Computed values

## P42/mnm MnO2(100) on P42/mnm GeO2(100)
r2SCAN+rVV10 results
separation work: 3.22 J/m²
d_min (film–substrate): 1.90 Å
interfacial dipole shift: -0.606 eV

## P-3m1 SrZn2As2(10-11) on Pmc21 ScAlN2(110) [wurtzite (10-10)]
r2SCAN+rVV10 with HSE06 band edges results
VBM of SrZn₂As₂ relative to ScAlN₂: 2.15 eV
CBM of SrZn₂As₂ relative to ScAlN₂: -0.972 eV

## film of CaCd₂Sb₂ (0001) on Si (111)
r2SCAN+rVV10 results
d_min (film–substrate): 2.58 Å

## YAs contact to InGaP₂ (001)
r2SCAN with HSE06 band edges results
remark: this method failed a lab check: a barrier's change between two contacts on one III–V crystal; this method failed a lab check: a barrier's change between two nitrides or other such compounds on Si or Ge
ΦBn: 0.102 eV
ΦBp: 1.63 eV

## ZnₓCd₁₋ₓSe (x = 0.375)/Zn₀.₀₆₂₅Cd₀.₆₈₇₅Mg₀.₂₅Se, pseudomorphic on InP(001)
HSE06+SOC results
CBM of Zn₀.₀₆₂₅Cd₀.₆₈₇₅Mg₀.₂₅Se relative to Zn₀.₃₇₅Cd₀.₆₂₅Se: 0.0843 eV
VBM of Zn₀.₃₇₅Cd₀.₆₂₅Se relative to Zn₀.₀₆₂₅Cd₀.₆₈₇₅Mg₀.₂₅Se: 0.153 eV
theoretical bandgap of Zn₀.₃₇₅Cd₀.₆₂₅Se: 1.62 eV
theoretical bandgap of Zn₀.₀₆₂₅Cd₀.₆₈₇₅Mg₀.₂₅Se: 1.86 eV

## P-4m2 AlGaAs2(112) [zincblende (110)] on Pnma LaGaO3(100)
r2SCAN+rVV10 results
separation work: 1.69 J/m²
d_min (film–substrate): 1.82 Å
interfacial dipole shift: 1.72 eV

## Im-3m Ta(110) on Pm-3m CsBr(110)
r2SCAN+rVV10 results
remark: this method failed a lab check: work of separation
separation work: 0.493 J/m²

## Fd-3m YNi2(111) on C2/m Ga4GeO8(20-1)
r2SCAN+rVV10 results
d_min (film–substrate): 2.11 Å
interfacial dipole shift: -3.15 eV

## Si/Ge on Si0.21875Ge0.78125(110)
HSE06+SOC results
CBM of Ge relative to Si: 0.428 eV
VBM of Si relative to Ge: -0.677 eV
theoretical bandgap of Si: 0.902 eV
theoretical bandgap of Ge: 0.654 eV
experiment: the interface of Si with Ge: conduction band offset = 0.05 eV (in size, (001) face, Ge deposited by CVD on (001) Si, probably not pseudomorphic, reverse-bias capacitance), valence band offset = 0.4 eV (Ge's edge is the higher, (111) face, approximate, Ge deposited on Si(111) 7x7, photoemission)

## K₃OI (110) deposited on La₂Zr₂O₇ (110)
r2SCAN+rVV10 with HSE06 band edges results
VBM of K₃OI relative to La₂Zr₂O₇: 3.00 eV
CBM of K₃OI relative to La₂Zr₂O₇: -0.193 eV

## In0.9375Ga0.0625As0.9375Sb0.0625/In0.625Al0.25Ga0.125As0.75Sb0.25 on InAs(001)
HSE06+SOC results
VBM of In₀.₉₃₇₅Ga₀.₀₆₂₅As₀.₉₃₇₅Sb₀.₀₆₂₅ relative to In₀.₆₂₅Al₀.₂₅Ga₀.₁₂₅As₀.₇₅Sb₀.₂₅: -0.0646 eV
theoretical bandgap of In₀.₉₃₇₅Ga₀.₀₆₂₅As₀.₉₃₇₅Sb₀.₀₆₂₅: 0.202 eV

## film of InSe (0001) [P6₃/mmc] on Ge (111)
r2SCAN+rVV10 results
separation work: 0.574 J/m²
d_min (film–substrate): 3.42 Å
interfacial dipole shift: -0.0542 eV